Relaxed structures from a DFT study of these cases:
- bis(cyclopentadienyl)ruthenium adsorbed on a disordered RuO2 layer on Ru(0001), with 3.8 OH per nm² (a model of ruthenium's native oxide)
- the reaction RuCp2 → Ru(C5H5)* + C5H5* (RuCp2 = bis(cyclopentadienyl)ruthenium) on a disordered RuO2 layer on Ru(0001), with 3.8 OH per nm² (a model of ruthenium's native oxide)
- the reaction O-H* + RuCp2 → O-Ru(C5H5)* + CpH (RuCp2 = bis(cyclopentadienyl)ruthenium) on a disordered RuO2 layer on Ru(0001), with 3.8 OH per nm² (a model of ruthenium's native oxide)
- the reaction RuCp2 → C10H9Ru* + H* (by C-H scission; RuCp2 = bis(cyclopentadienyl)ruthenium) on a disordered RuO2 layer on Ru(0001), with 3.8 OH per nm² (a model of ruthenium's native oxide)

They can include metastable forms and reference structures, such as a clean host or a free molecule. Learned potentials proposed many of the starting structures, and made any amorphous part.

A slab (C10H16O35Ru92, net moment 3.5 μB), relaxed in r2SCAN+rVV10 with the first 25 atoms held:
153
Lattice="13.485 0 0 -6.7425 11.6784 0 0 0 30" pbc="T T F"
Ru 1.348 0.779 6
Ru 4.045 0.779 6
Ru 6.742 0.779 6
Ru 9.44 0.779 6
Ru 12.136 0.779 6
Ru 0 3.114 6
Ru 2.697 3.114 6
Ru 5.394 3.114 6
Ru 8.091 3.114 6
Ru 10.788 3.114 6
Ru -1.348 5.45 6
Ru 1.348 5.45 6
Ru 4.045 5.45 6
Ru 6.742 5.45 6
Ru 9.44 5.45 6
Ru -2.697 7.786 6
Ru 0 7.786 6
Ru 2.697 7.786 6
Ru 5.394 7.786 6
Ru 8.091 7.786 6
Ru -4.045 10.121 6
Ru -1.348 10.121 6
Ru 1.348 10.121 6
Ru 4.045 10.121 6
Ru 6.742 10.121 6
Ru 5.389 1.564 8.03
Ru 1.338 3.901 8.026
Ru 4.035 3.903 8.04
Ru 6.74 3.882 8.041
Ru 9.429 3.88 8.023
Ru -2.681 6.223 8.026
Ru -0.022 6.247 8.038
Ru -4.041 8.543 8.044
Ru -1.348 8.562 8.046
Ru 6.743 8.554 8.02
Ru -5.37 10.917 8.033
Ru -2.704 10.895 8.025
Ru 5.393 10.907 8.046
Ru 0.012 1.542 8.068
Ru 10.777 1.536 8.08
Ru 2.664 1.563 8.069
Ru 8.101 1.554 8.079
Ru -1.361 3.898 8.056
Ru 2.726 6.244 8.053
Ru 5.408 6.216 8.072
Ru 8.076 6.238 8.053
Ru 1.358 8.574 8.057
Ru 4.072 8.59 8.076
Ru 0.017 10.895 8.063
Ru 2.712 10.886 8.083
Ru 9.433 5.419 10.042
Ru 1.343 5.529 10.03
Ru 6.828 10.241 10.045
Ru 6.686 0.748 10.113
Ru 4.041 0.853 10.083
Ru 5.363 3.093 10.101
Ru 8.124 3.053 10.147
Ru 10.743 3.085 10.061
Ru -0.032 3.187 10.075
Ru 2.613 3.167 10.125
Ru 6.77 5.353 10.132
Ru -2.698 7.728 10.095
Ru -0.018 7.811 10.128
Ru 2.769 7.802 10.123
Ru 8.161 7.783 10.123
Ru -3.955 10.059 10.108
Ru -1.296 10.145 10.094
Ru 1.308 0.834 10.243
Ru 9.422 0.847 10.239
Ru 12.17 0.839 10.16
Ru -1.304 5.449 10.174
Ru 4.095 5.451 10.152
Ru 5.417 7.7 10.16
Ru 1.254 10.034 10.193
Ru 4.228 10.07 10.264
O 2.619 10.779 11.417
O -0.677 4.272 11.779
O 8.841 2.285 11.903
O -2.812 9.838 11.859
O 6.596 0.505 12.03
O 3.989 1.256 11.968
O 9.508 5.111 11.968
O 1.149 6.068 11.991
O 12.013 1.206 12.069
O 2.244 3.453 12.09
O 5.633 7.409 12.076
O 8.423 7.648 12.13
O 2.937 7.936 12.119
O 6.85 4.824 12.215
Ru 6.805 8.931 12.219
O 5.065 10.006 12.153
O 1.289 1.048 12.268
Ru 6.489 11.408 12.322
Ru 6.876 2.388 12.442
Ru 4.115 3.216 12.351
O 4.137 5.245 12.377
Ru -3.963 11.493 12.352
Ru -3.055 8.001 12.648
Ru -0.307 7.482 12.68
Ru -0.939 10.346 12.692
Ru -2.17 5.518 12.752
Ru 1.797 9.333 12.888
O -5.464 10.279 12.938
Ru 0.829 4.505 13.13
Ru 8.21 5.836 13.231
Ru 2.622 6.365 13.262
O 5.356 2.661 13.54
Ru 5.755 5.933 13.463
O 10.998 3.799 13.577
O -1.475 8.673 13.617
O -0.538 5.806 13.816
O -3.446 6.528 13.864
O 1.223 7.753 13.891
O -2.439 11.24 13.876
Ru 11.952 2.176 14.002
O 0.12 2.987 13.977
H 4.993 8.995 14.019
O 0.568 10.622 13.954
H 4.607 0.467 14.054
H 7.774 0.748 14.148
O 10.368 1.009 14.112
Ru 9.412 2.72 14.127
O 7.655 1.715 14.255
O 8.311 4.266 14.282
O 7.108 6.991 14.328
O 12.731 0.228 14.443
O 4.219 6.731 14.509
O 2.234 4.816 14.592
C 2.948 9.584 14.604
H 0.317 10.126 14.747
C 4.313 9.258 14.806
H 6.488 4.16 14.937
O 5.7 4.731 14.948
H 0.03 0.252 15.005
H 4.175 6.139 15.277
H 1.763 5.161 15.363
Ru 4.049 11.33 15.467
C 2.466 9.971 15.912
C 10.335 3.294 16
H 10.243 4.373 15.966
C 11.638 2.58 16.064
C 4.677 9.369 16.192
H 1.471 10.286 16.19
C 9.307 2.385 16.312
H -0.982 3.149 16.395
H 8.285 2.654 16.546
H 5.645 9.141 16.613
C 9.93 1.133 16.839
C 11.344 1.293 16.779
C 3.524 9.798 16.883
H 12.041 0.889 17.504
H 9.4 0.589 17.611
H 3.449 9.987 17.945

A slab (C10H16O35Ru92, net moment 1.3 μB), relaxed in r2SCAN+rVV10 with the first 25 atoms held:
153
Lattice="13.485 0 0 -6.7425 11.6784 0 0 0 30" pbc="T T F"
Ru 1.348 0.779 6
Ru 4.045 0.779 6
Ru 6.742 0.779 6
Ru 9.44 0.779 6
Ru 12.136 0.779 6
Ru 0 3.114 6
Ru 2.697 3.114 6
Ru 5.394 3.114 6
Ru 8.091 3.114 6
Ru 10.788 3.114 6
Ru -1.348 5.45 6
Ru 1.348 5.45 6
Ru 4.045 5.45 6
Ru 6.742 5.45 6
Ru 9.44 5.45 6
Ru -2.697 7.786 6
Ru 0 7.786 6
Ru 2.697 7.786 6
Ru 5.394 7.786 6
Ru 8.091 7.786 6
Ru -4.045 10.121 6
Ru -1.348 10.121 6
Ru 1.348 10.121 6
Ru 4.045 10.121 6
Ru 6.742 10.121 6
Ru 5.386 1.563 8.03
Ru 1.342 3.894 8.026
Ru 6.745 3.871 8.045
Ru 9.42 3.871 8.03
Ru -2.677 6.224 8.018
Ru -0.021 6.243 8.027
Ru 2.727 6.242 8.042
Ru 8.083 6.242 8.031
Ru -4.045 8.545 8.045
Ru -1.35 8.566 8.042
Ru 1.352 8.577 8.046
Ru 6.748 8.559 8.024
Ru -5.374 10.917 8.038
Ru -2.707 10.892 8.035
Ru 0.005 1.536 8.068
Ru 10.778 1.538 8.08
Ru 2.67 1.565 8.069
Ru 8.096 1.552 8.081
Ru -1.359 3.891 8.056
Ru 4.045 3.901 8.054
Ru 5.398 6.225 8.058
Ru 4.074 8.596 8.074
Ru 0.002 10.893 8.069
Ru 2.711 10.885 8.094
Ru 5.389 10.917 8.07
Ru 9.432 5.419 10.013
Ru 1.344 5.524 10.011
Ru 6.67 0.749 10.111
Ru 4.041 0.866 10.105
Ru 5.373 3.089 10.118
Ru 10.748 3.088 10.063
Ru -0.021 3.182 10.073
Ru 2.626 3.177 10.125
Ru 6.77 5.401 10.077
Ru 4.09 5.462 10.14
Ru -2.698 7.722 10.085
Ru -0.021 7.802 10.114
Ru 2.763 7.795 10.104
Ru 8.157 7.771 10.133
Ru -3.987 10.055 10.108
Ru -1.308 10.125 10.135
Ru 6.821 10.254 10.059
Ru 1.315 0.829 10.208
Ru 9.425 0.836 10.225
Ru 12.168 0.814 10.194
Ru 8.114 3.037 10.168
Ru -1.305 5.439 10.162
Ru 5.411 7.703 10.16
Ru 1.243 10.029 10.182
Ru 4.24 10.068 10.289
O 2.6 10.758 11.419
O -0.596 4.22 11.757
O -2.799 9.817 11.837
O 8.852 2.124 11.92
O 9.466 5.037 11.914
O 6.527 0.512 12.033
O 4.024 1.279 11.993
O 6.77 5.124 12.049
O 1.16 6.042 11.961
O 2.321 3.424 12.092
O 5.578 7.475 12.1
O 2.932 7.909 12.075
O 1.317 1.001 12.248
O 11.911 1.118 12.23
O 8.403 7.624 12.199
Ru 6.793 8.953 12.235
O 5.078 9.995 12.206
O 4.138 5.254 12.343
Ru 4.196 3.2 12.408
Ru 6.528 11.38 12.398
Ru -3.905 11.494 12.366
Ru -0.336 7.424 12.638
Ru -3.042 7.963 12.634
Ru 6.951 2.256 12.728
Ru -2.169 5.435 12.686
Ru -0.872 10.337 12.736
Ru 1.675 9.314 12.797
O -5.404 10.251 12.916
Ru 0.871 4.492 13.12
Ru 8.198 5.826 13.163
Ru 2.619 6.371 13.227
O 11.017 3.629 13.327
Ru 5.7 6.034 13.403
O -1.477 8.619 13.59
O 5.357 2.604 13.733
O 8.001 3.937 13.849
O -0.556 5.74 13.767
O -3.427 6.428 13.807
O 1.199 7.726 13.822
O 0.611 10.489 13.848
Ru 12.116 2.085 13.886
Ru 9.461 2.6 13.864
H 3.908 9.034 13.934
O -2.464 11.212 13.875
H 3.616 11.657 13.909
O 0.21 2.961 14.006
H 4.57 0.427 14.12
H 7.885 0.498 14.303
O 12.951 0.276 14.426
O 7.829 1.478 14.389
O 4.203 6.823 14.482
C 3.114 9.562 14.452
O 2.274 4.829 14.585
O 7.169 6.778 14.562
C 3.284 10.984 14.684
H 5.579 3.856 14.774
H 5.508 11.422 14.84
O 5.737 4.789 15.042
O 10.738 2.094 15.145
H 4.158 6.236 15.253
H 1.804 5.155 15.365
Ru 7.717 5.064 15.558
C 2.605 9.027 15.722
H 2.39 7.988 15.91
C 2.875 11.275 15.957
H 10.563 4.721 16.083
H 9.608 0.572 16.415
C 9.622 4.859 16.595
H 9.383 7.082 16.626
C 2.457 10.051 16.6
C 8.998 6.109 16.892
H 8.925 2.762 16.969
C 8.767 3.823 17.094
C 7.755 5.839 17.57
H 2.092 9.978 17.615
C 7.629 4.421 17.683
H 7.046 6.572 17.924
H 6.78 3.891 18.088

A slab (C5H10O35Ru92, net moment 2.7 μB), relaxed in r2SCAN+rVV10 with the first 25 atoms held:
142
Lattice="13.485 0 0 -6.7425 11.6784 0 0 0 30" pbc="T T F"
Ru 1.348 0.779 6
Ru 4.045 0.779 6
Ru 6.742 0.779 6
Ru 9.439 0.779 6
Ru 12.136 0.779 6
Ru 0 3.114 6
Ru 2.697 3.114 6
Ru 5.394 3.114 6
Ru 8.091 3.114 6
Ru 10.788 3.114 6
Ru -1.349 5.45 6
Ru 1.348 5.45 6
Ru 4.045 5.45 6
Ru 6.742 5.45 6
Ru 9.439 5.45 6
Ru -2.697 7.786 6
Ru 0 7.786 6
Ru 2.697 7.786 6
Ru 5.394 7.786 6
Ru 8.091 7.786 6
Ru -4.046 10.121 6
Ru -1.349 10.121 6
Ru 1.348 10.121 6
Ru 4.045 10.121 6
Ru 6.742 10.121 6
Ru 5.389 1.56 8.028
Ru 1.336 3.899 8.026
Ru 4.038 3.902 8.04
Ru 9.432 3.879 8.016
Ru -2.681 6.224 8.025
Ru -0.02 6.242 8.035
Ru -4.045 8.548 8.042
Ru -1.347 8.57 8.049
Ru 1.353 8.565 8.035
Ru 6.743 8.563 8.026
Ru -5.37 10.914 8.038
Ru -2.7 10.888 8.04
Ru 0 1.545 8.06
Ru 8.1 1.547 8.068
Ru 10.783 1.54 8.075
Ru 2.674 1.566 8.06
Ru -1.36 3.894 8.058
Ru 6.746 3.88 8.062
Ru 2.731 6.235 8.052
Ru 5.411 6.206 8.075
Ru 8.074 6.236 8.057
Ru 4.073 8.589 8.064
Ru -0.001 10.893 8.06
Ru 2.715 10.888 8.104
Ru 5.395 10.914 8.075
Ru 9.441 5.419 10.04
Ru 1.345 5.526 10.025
Ru 6.684 0.753 10.112
Ru 4.036 0.867 10.095
Ru 5.384 3.086 10.105
Ru 8.101 3.059 10.115
Ru 10.743 3.087 10.058
Ru -0.035 3.186 10.078
Ru 2.606 3.167 10.127
Ru 6.775 5.354 10.149
Ru -2.69 7.737 10.087
Ru 5.423 7.689 10.146
Ru -0.019 7.797 10.111
Ru 2.779 7.791 10.097
Ru 8.168 7.777 10.132
Ru 1.251 10.026 10.145
Ru -3.991 10.065 10.112
Ru 6.832 10.245 10.071
Ru 1.312 0.826 10.161
Ru 9.434 0.848 10.204
Ru 12.173 0.807 10.184
Ru -1.311 5.438 10.169
Ru 4.103 5.449 10.158
Ru -1.299 10.13 10.156
Ru 4.249 10.044 10.278
O 2.614 10.766 11.378
O -0.581 4.267 11.796
O -2.748 9.881 11.827
O 6.572 0.566 12.033
O 3.968 1.3 11.968
O 8.865 2.208 11.956
O 9.521 5.106 11.959
O 1.188 6.122 11.977
O 5.708 7.358 12.038
O 2.247 3.458 12.096
O 8.453 7.646 12.132
O 3 7.946 12.074
O 1.23 0.962 12.178
O 11.826 1.093 12.222
O 5.056 9.919 12.234
Ru 4.117 3.252 12.341
O 6.885 4.775 12.293
Ru 6.815 8.906 12.251
O 4.157 5.272 12.4
Ru 6.442 11.331 12.433
Ru -3.949 11.501 12.36
Ru 6.838 2.463 12.466
Ru -2.999 8.031 12.629
Ru -2.139 5.503 12.727
Ru -0.281 7.509 12.684
Ru 1.705 9.367 12.665
Ru -0.806 10.423 12.773
O -5.437 10.256 12.94
Ru 0.89 4.583 13.13
Ru 2.661 6.445 13.25
Ru 8.254 5.848 13.259
O 10.991 3.713 13.415
Ru 5.789 5.966 13.485
O 5.31 2.704 13.582
O -1.445 8.705 13.604
Ru 12.043 2.109 13.833
Ru 9.289 2.78 13.797
O -0.521 5.837 13.797
O -3.395 6.538 13.824
O 1.302 7.838 13.826
O 0.772 10.564 13.776
O -2.401 11.301 13.848
H 4.624 0.541 13.997
O 0.264 2.94 14.016
H 7.737 0.748 14.102
O 7.63 1.715 14.231
O 13.052 0.407 14.301
O 7.136 7.026 14.328
O 8.404 4.279 14.37
O 4.278 6.979 14.412
O 2.259 4.935 14.627
O 10.496 1.893 14.887
H 6.381 4.17 15.028
O 5.647 4.804 14.995
Ru 0.775 1.535 15.348
H 4.22 6.594 15.298
H 1.767 5.318 15.367
H 3.495 2.422 15.729
H -3.724 11.427 15.698
C 2.435 0.488 16.228
C 2.692 1.91 16.243
C 1.285 0.245 17.028
C 1.696 2.525 17.05
H -5.94 10.967 17.162
H 1.594 3.579 17.253
C 0.799 1.5 17.497
H -0.091 1.653 18.089

A slab (C5H10O35Ru92, net moment 3.3 μB), relaxed in r2SCAN+rVV10 with the first 25 atoms held:
142
Lattice="13.485 0 0 -6.7425 11.6784 0 0 0 30" pbc="T T F"
Ru 1.348 0.779 6
Ru 4.045 0.779 6
Ru 6.742 0.779 6
Ru 9.44 0.779 6
Ru 12.136 0.779 6
Ru 0 3.114 6
Ru 2.697 3.114 6
Ru 5.394 3.114 6
Ru 8.091 3.114 6
Ru 10.788 3.114 6
Ru -1.348 5.45 6
Ru 1.348 5.45 6
Ru 4.045 5.45 6
Ru 6.742 5.45 6
Ru 9.44 5.45 6
Ru -2.697 7.786 6
Ru 0 7.786 6
Ru 2.697 7.786 6
Ru 5.394 7.786 6
Ru 8.091 7.786 6
Ru -4.045 10.121 6
Ru -1.348 10.121 6
Ru 1.348 10.121 6
Ru 4.045 10.121 6
Ru 6.742 10.121 6
Ru 0.008 1.553 8.05
Ru 2.672 1.573 8.033
Ru 5.391 1.56 8.037
Ru 1.337 3.899 8.028
Ru 4.031 3.894 8.044
Ru 9.431 3.878 8.017
Ru -2.682 6.225 8.027
Ru -0.017 6.241 8.034
Ru 1.356 8.565 8.036
Ru 6.748 8.56 8.022
Ru -5.386 10.908 8.043
Ru -2.696 10.887 8.042
Ru 8.101 1.542 8.061
Ru 10.784 1.54 8.079
Ru -1.363 3.893 8.054
Ru 6.742 3.884 8.061
Ru 2.733 6.236 8.053
Ru 5.412 6.206 8.081
Ru 8.074 6.236 8.061
Ru -4.04 8.549 8.053
Ru -1.344 8.565 8.05
Ru 4.077 8.591 8.068
Ru -0.003 10.888 8.065
Ru 2.713 10.886 8.103
Ru 5.389 10.911 8.074
Ru 9.444 5.411 10.041
Ru 1.352 5.527 10.025
Ru 1.359 0.708 10.128
Ru 6.687 0.752 10.115
Ru 12.188 0.832 10.146
Ru 3.994 0.866 10.065
Ru 8.079 3.044 10.103
Ru 2.574 3.141 10.138
Ru 5.41 3.071 10.119
Ru 10.744 3.095 10.062
Ru -0.035 3.192 10.074
Ru -2.675 7.731 10.094
Ru -0.01 7.795 10.117
Ru 2.787 7.791 10.102
Ru 8.184 7.758 10.145
Ru -4.012 10.123 10.118
Ru 6.809 10.252 10.079
Ru 9.44 0.845 10.205
Ru -1.321 5.432 10.16
Ru 4.094 5.435 10.164
Ru 6.772 5.353 10.153
Ru 5.426 7.687 10.155
Ru 1.257 10.024 10.151
Ru -1.307 10.105 10.161
Ru 4.262 10.064 10.282
O 2.624 10.756 11.398
O -0.554 4.256 11.801
O -2.772 9.904 11.828
O 8.868 2.157 11.942
O 6.557 0.548 12.03
O 3.89 1.226 11.956
O 9.54 5.048 11.954
O 1.21 6.106 11.978
O 2.217 3.412 12.107
O 5.712 7.373 12.051
O 8.49 7.588 12.129
O 3.024 7.947 12.081
O 12.11 1.154 12.167
Ru 6.88 8.873 12.226
O 5.232 10.047 12.172
Ru 4.09 3.2 12.328
O 6.894 4.741 12.289
O 4.163 5.234 12.395
Ru 6.836 2.446 12.456
Ru -4.05 11.436 12.471
Ru 6.756 11.393 12.456
Ru -2.987 8.011 12.627
Ru -2.119 5.462 12.72
Ru -0.261 7.506 12.681
Ru 1.711 9.357 12.665
Ru -0.818 10.423 12.774
Ru 0.89 4.581 13.142
O 1.368 0.991 13.161
Ru 8.276 5.806 13.25
Ru 2.683 6.434 13.249
O -5.357 10.085 13.156
O 11.025 3.615 13.36
Ru 5.808 5.94 13.478
O 5.287 2.643 13.56
O -1.439 8.697 13.598
Ru 9.311 2.727 13.766
O -0.517 5.845 13.789
O -3.374 6.504 13.808
O 1.323 7.824 13.828
O 0.76 10.544 13.774
Ru 12.101 2.024 13.882
O -2.353 11.309 13.871
H 4.664 0.558 13.975
H 7.724 0.731 14.109
O 7.633 1.701 14.228
O 0.148 3.068 14.187
O 12.784 0.184 14.335
O 7.157 6.988 14.322
O 8.462 4.243 14.356
O 4.303 6.947 14.419
O 2.267 4.941 14.638
O 10.494 1.812 14.853
H 6.415 4.12 14.993
O 5.677 4.751 14.965
Ru 0.786 1.313 15.082
H 4.241 6.541 15.296
H 1.78 5.352 15.366
H 3.501 2.044 15.798
H -3.912 11.085 15.794
C 2.248 0.208 16.224
C 2.602 1.606 16.209
C 0.993 0.09 16.887
C 1.544 2.312 16.866
H 1.482 3.384 16.975
H 7.166 10.855 16.979
C 0.552 1.383 17.292
H -0.368 1.614 17.804

A slab (C10H16O35Ru92, net moment 5.8 μB), relaxed in r2SCAN+rVV10 with the first 25 atoms held:
153
Lattice="13.485 0 0 -6.7425 11.6784 0 0 0 30" pbc="T T F"
Ru 1.348 0.779 6
Ru 4.045 0.779 6
Ru 6.742 0.779 6
Ru 9.44 0.779 6
Ru 12.136 0.779 6
Ru 0 3.114 6
Ru 2.697 3.114 6
Ru 5.394 3.114 6
Ru 8.091 3.114 6
Ru 10.788 3.114 6
Ru -1.348 5.45 6
Ru 1.348 5.45 6
Ru 4.045 5.45 6
Ru 6.742 5.45 6
Ru 9.44 5.45 6
Ru -2.697 7.786 6
Ru 0 7.786 6
Ru 2.697 7.786 6
Ru 5.394 7.786 6
Ru 8.091 7.786 6
Ru -4.045 10.121 6
Ru -1.348 10.121 6
Ru 1.348 10.121 6
Ru 4.045 10.121 6
Ru 6.742 10.121 6
Ru 5.388 1.563 8.026
Ru 1.344 3.897 8.034
Ru 6.744 3.876 8.039
Ru 9.424 3.876 8.026
Ru -2.676 6.224 8.021
Ru -0.022 6.242 8.04
Ru 8.084 6.244 8.037
Ru -4.043 8.548 8.045
Ru -1.35 8.568 8.047
Ru 1.35 8.564 8.034
Ru 6.745 8.56 8.023
Ru -5.37 10.917 8.036
Ru -2.705 10.893 8.038
Ru 0.008 1.543 8.07
Ru 10.787 1.531 8.076
Ru 2.675 1.572 8.077
Ru 8.101 1.55 8.07
Ru -1.357 3.893 8.064
Ru 4.044 3.901 8.059
Ru 2.726 6.237 8.051
Ru 5.401 6.22 8.058
Ru 4.073 8.593 8.071
Ru -0.005 10.896 8.057
Ru 2.717 10.879 8.085
Ru 5.397 10.91 8.062
Ru 9.44 5.425 10.022
Ru 1.342 5.524 10.032
Ru 6.68 0.75 10.1
Ru 4.046 0.869 10.11
Ru 5.391 3.088 10.112
Ru 10.736 3.08 10.064
Ru -0.025 3.184 10.084
Ru 6.77 5.392 10.088
Ru -2.697 7.724 10.089
Ru 5.421 7.705 10.15
Ru -0.022 7.799 10.113
Ru 2.772 7.797 10.101
Ru 8.161 7.781 10.133
Ru 1.248 10.03 10.129
Ru -3.979 10.059 10.113
Ru -1.304 10.134 10.142
Ru 6.833 10.255 10.065
Ru 1.325 0.836 10.198
Ru 9.431 0.847 10.206
Ru 12.182 0.824 10.2
Ru 8.113 3.025 10.165
Ru 2.627 3.179 10.159
Ru -1.305 5.446 10.194
Ru 4.096 5.465 10.151
Ru 4.248 10.063 10.283
O 2.593 10.745 11.386
O 8.99 2.143 11.809
O -0.649 4.245 11.784
O -2.792 9.824 11.849
O 9.512 5.077 11.927
O 6.558 0.553 12.014
O 4.017 1.305 11.993
O 1.164 6.057 11.994
O 11.961 1.146 12.132
O 2.285 3.443 12.119
O 6.757 5.053 12.072
O 5.624 7.468 12.074
O 2.973 7.933 12.082
O 1.314 1.026 12.221
O 8.44 7.641 12.152
Ru 6.816 8.962 12.245
O 5.076 9.997 12.24
Ru 4.177 3.245 12.392
O 4.128 5.286 12.374
Ru 6.503 11.412 12.373
Ru -3.915 11.514 12.359
Ru 1.655 9.331 12.627
Ru 7.08 2.328 12.669
Ru -0.312 7.45 12.669
Ru -3.027 7.971 12.652
Ru -0.857 10.389 12.747
Ru -2.176 5.456 12.753
O -5.416 10.285 12.924
Ru 0.852 4.507 13.153
Ru 8.183 5.804 13.156
Ru 2.636 6.416 13.25
Ru 5.738 6.036 13.448
O 5.472 2.696 13.572
O 10.979 3.733 13.601
O -1.457 8.662 13.598
O 8.099 3.91 13.802
O -0.539 5.805 13.802
O -3.452 6.46 13.835
O 1.257 7.81 13.813
O 0.726 10.526 13.754
O -2.444 11.248 13.866
Ru 9.52 2.568 14.048
O 0.128 3.018 13.984
H 4.58 0.468 14.101
Ru 12.008 2.112 14.061
H 7.911 0.481 14.187
O 7.837 1.455 14.34
O 7.174 6.944 14.339
H 3.732 9.45 14.287
O 13.11 0.403 14.392
O 10.486 0.907 14.46
O 4.222 6.927 14.475
O 2.252 4.878 14.606
H 6.218 4.107 14.879
O 5.598 4.847 14.947
H 5.817 11.509 14.957
H 4.174 6.393 15.285
H 1.791 5.214 15.386
C 3.671 9.601 15.357
H 1.475 9.669 15.787
H 5.842 9.586 15.906
C 10.024 2.88 16.038
C 11.529 2.636 16.055
H -1.328 3.518 16.202
H 9.695 3.907 16.229
C 2.49 9.725 16.151
C 4.811 9.731 16.198
Ru 3.647 11.641 16.218
C 11.727 1.549 17.043
C 9.47 1.862 16.979
H 8.425 1.845 17.259
H 12.709 1.249 17.386
C 2.901 9.995 17.487
C 4.328 10.01 17.515
C 10.523 1.358 17.79
H 2.246 10.158 18.329
H 4.942 10.183 18.387
H 10.436 0.922 18.777
